## Al2In2NP3 [Amm2]
DFT (r2SCAN) results
unit cell dimension a: 3.891 Å
b: 7.630 Å
unit-cell edge length c: 10.78 Å
theoretical density: 4.055 g/cm^3
mean nearest-neighbour (NN) spacing: 2.220 Å
mean interatomic distance between phosphorus and its 4 nearest neighbouring atoms: 2.434 Å

## NbTaAsP [P1]
DFT (r2SCAN) results
unit cell dimension a: 3.387 Å
b: 3.395 Å
unit-cell edge length c: 17.54 Å

## Zn2HgO3 [Fdd2], In_Zn (site 1 of 3), 1 in 8
DFT (r2SCAN) results
unit cell dimension a: 6.848 Å
b: 20.60 Å
unit-cell edge length c: 9.420 Å
average distance from the impurity site to the 4 nearest atoms: 2.090 Å
relative variation of the volume per atom: 3.059 %

## Al3Ni2Ti [P4/mmm]
DFT-PBEsol results
unit cell dimension a: 2.843 Å
unit-cell edge length c: 9.687 Å

## MoLiRbO4 [Cc]
hybrid DFT (HSE06) results
unit cell dimension a: 9.825 Å
b: 5.724 Å
unit-cell edge length c: 10.07 Å

## NbAlPb2O6 [Fm-3m]
hybrid DFT (HSE06) results
unit cell dimension a: 7.829 Å

## B2 PdMn, Bi_Mn, 1 in 16
DFT-PBEsol results
unit cell dimension a: 3.078 Å
average distance from the impurity site to the 8 nearest atoms: 2.748 Å
relative variation of the volume per atom: 2.765 %

## SnGe4C [Cm], In_Ge (next to 1 C), 4.17% In
DFT (r2SCAN) results
unit cell dimension a: 12.94 Å
b: 3.790 Å
unit-cell edge length c: 5.554 Å
average distance from the impurity site to its closest neighbour: 2.184 Å
relative variation of the volume per atom: 1.113 %

## β-Ge3N4, P_N (site 2 of 2), 1 in 24
DFT (r2SCAN) results
unit cell dimension a: 8.158 Å
unit-cell edge length c: 3.088 Å
average distance from the impurity site to the 3 nearest atoms: 2.163 Å
relative variation of the volume per atom: 2.854 %

## Au2Nb [P6/mmm], Na_Nb, 1 in 9
DFT (r2SCAN) results
unit cell dimension a: 4.671 Å
unit-cell edge length c: 2.756 Å
average distance from the impurity site to the 14 nearest atoms: 3.014 Å
relative variation of the volume per atom: 0.849 %

## hexagonal Ga2S3, Ti_Ga (site 1 of 2), 1 in 12
hybrid DFT (HSE06) results
unit cell dimension a: 6.549 Å
unit-cell edge length c: 18.08 Å
average distance from the impurity site to the 4 nearest atoms: 2.443 Å
relative variation of the volume per atom: 0.500 %

## NbTe4 [C2/c]
DFT-PBEsol results
unit cell dimension a: 9.181 Å
b: 9.201 Å
unit-cell edge length c: 6.781 Å

## Hf3Ti2S5Se5 [Cm]
r²SCAN+rVV10 results
unit cell dimension a: 13.73 Å
b: 3.616 Å
unit-cell edge length c: 13.81 Å
theoretical density: 5.749 g/cm^3
mean nearest-neighbour (NN) spacing: 2.512 Å
β (conventional cell): 91.75 deg

## Ga2Te5 [I4/m], Mn_Te (4-fold site), 1 in 20
hybrid DFT (HSE06) results
unit cell dimension a: 8.133 Å
unit-cell edge length c: 6.902 Å
average distance from the impurity site to the 4 nearest atoms: 2.898 Å
relative variation of the volume per atom: -0.016 %

## SnZn2GeN4 [I-4]
DFT (r2SCAN) results
unit cell dimension a: 4.652 Å
unit-cell edge length c: 9.175 Å

## Al8Mn4Lu [C2/m]
DFT (r2SCAN) results
unit cell dimension a: 9.969 Å
b: 8.704 Å
unit-cell edge length c: 4.862 Å

## YNi2CuGa4 [R-3m]
DFT (r2SCAN) results
unit cell dimension a: 4.064 Å
unit-cell edge length c: 25.66 Å
theoretical density: 7.449 g/cm^3
mean nearest-neighbour (NN) spacing: 2.527 Å
shortest interatomic distance: 2.457 Å

## Ga3In3S2Te4 [Cm], P_S (site 1 of 2), 1 in 6
r²SCAN+D3(BJ) results
unit cell dimension a: 18.62 Å
b: 4.020 Å
unit-cell edge length c: 10.11 Å
average distance from the impurity site to the 3 nearest atoms: 2.461 Å
relative variation of the volume per atom: -1.830 %

## MgCdHgTe3 [Cm]
hybrid DFT (HSE06) results
unit cell dimension a: 15.30 Å
b: 4.632 Å
unit-cell edge length c: 6.511 Å
theoretical density: 5.727 g/cm^3
mean nearest-neighbour (NN) spacing: 2.812 Å
β (conventional cell): 115.2 deg

## La3YO6 [R-3], P substituting for O (site 1 of 2), 1 in 24
hybrid DFT (HSE06) results
unit cell dimension a: 10.20 Å
unit-cell edge length c: 11.85 Å
average distance from the impurity site to the 4 nearest atoms: 2.793 Å
relative variation of the volume per atom: 2.173 %

## HgTeSe2, 2D slab
hybrid DFT (HSE06) results
unit cell dimension a: 3.991 Å
b: 6.739 Å
thickness t measured between outermost atomic centres: 2.898 Å

## TiCo2Al5 [I4/mmm], Ni substituting for Co, 1 in 8
DFT (r2SCAN) results
unit cell dimension a: 3.883 Å
unit-cell edge length c: 14.35 Å
average distance from the impurity site to the 12 nearest atoms: 2.559 Å
relative variation of the volume per atom: 0.077 %

## Al3Cu [P-3m1], In_Al (site 5 of 7), 2.08% In
DFT (r2SCAN) results
unit cell dimension a: 2.813 Å
unit-cell edge length c: 34.58 Å
average distance from the impurity site to the 12 nearest atoms: 2.811 Å
relative variation of the volume per atom: 0.987 %

## Ag4Sc [I4/m], Pb_Ag, 6.25% Pb
DFT (r2SCAN) results
unit cell dimension a: 6.650 Å
unit-cell edge length c: 4.136 Å
average distance from the impurity site to the 12 nearest atoms: 3.021 Å
relative variation of the volume per atom: 3.104 %

## B3P2As [P3m1]
DFT (r2SCAN) results
unit cell dimension a: 3.266 Å
unit-cell edge length c: 8.000 Å
theoretical density: 3.805 g/cm^3
mean nearest-neighbour (NN) spacing: 1.973 Å
shortest interatomic distance: 1.947 Å

## AlIn2Sc3N6 [P2/m], Pb_In, 1 in 4
DFT (r2SCAN) results
unit cell dimension a: 5.562 Å
b: 3.182 Å
unit-cell edge length c: 7.845 Å
average distance from the impurity site to the 6 nearest atoms: 2.386 Å
relative variation of the volume per atom: 2.331 %

## VMnRuZn [F-43m], Hg substituting for Zn, 1 in 8
DFT (r2SCAN) results
remark: doubtful
unit cell dimension a: 6.017 Å
average distance from the impurity site to the 8 nearest atoms: 2.705 Å
relative variation of the volume per atom: 2.049 %

## YB6 [Pm-3m], W substituting for Y, 1 in 4
DFT (r2SCAN) results
unit cell dimension a: 4.092 Å
average distance from the impurity site to the 24 nearest atoms: 3.029 Å
relative variation of the volume per atom: 0.154 %

## Cu2Sn3 [P63/mmc]
DFT (r2SCAN) results
unit cell dimension a: 4.343 Å
unit-cell edge length c: 12.66 Å
theoretical density: 7.762 g/cm^3
mean nearest-neighbour (NN) spacing: 2.649 Å
mean interatomic distance between copper and its 8 nearest neighbouring atoms: 2.731 Å

## GaInZn2Sr [I4mm]
DFT (r2SCAN) results
unit cell dimension a: 4.423 Å
unit-cell edge length c: 11.29 Å
theoretical density: 6.058 g/cm^3
mean nearest-neighbour (NN) spacing: 2.766 Å
shortest interatomic distance: 2.569 Å

## VYO4 [I4_1/amd], Hf_Y, 1 in 6
DFT (r2SCAN) results
unit cell dimension a: 7.058 Å
unit-cell edge length c: 6.269 Å
average distance from the impurity site to the 8 nearest atoms: 2.231 Å
relative variation of the volume per atom: -2.438 %

## LiBr, slab model of the (11-20) surface, about 8 Å thick
DFT-PBEsol results
unit cell dimension a: 6.642 Å
b: 7.210 Å
mean nearest-neighbour (NN) spacing: 2.453 Å
thickness t measured between outermost atomic centres: 6.356 Å